DFT results

InAg<sub>2</sub>BSe<sub>4</sub> (I-4), (102) surface plane by r2SCAN+rVV10 => surface energy 0.46 J/m²
TaAl2 (I41/amd), spin-orbit: if heavy by the Boltzmann equation for a metal (on r2SCAN's electron-phonon coupling, with PBEsol's spin-orbit correction) => ρ<sub>ph</sub>(300 K) from r2SCAN with any SOC correction 46.23 μΩ-cm, intrinsic (phonon-limited) resistivity along the easy transport direction at 300 K 40.20 μΩ-cm, ratio of the resistivity along the least conductive direction to that along the most conductive 1.64, conduction-electron mean free path at 300 K calculated with r2SCAN plus any correction for spin-orbit interaction 6.4 nm, electron Drude lifetime τ<sub>D</sub> at T = 300 K from r2SCAN, with spin–orbit correction if any 13.7 fs, line resistivity at 8 nm linewidth and 300 K (square cross-section, r2SCAN with any spin-orbit coupling correction) 61.4 μΩ-cm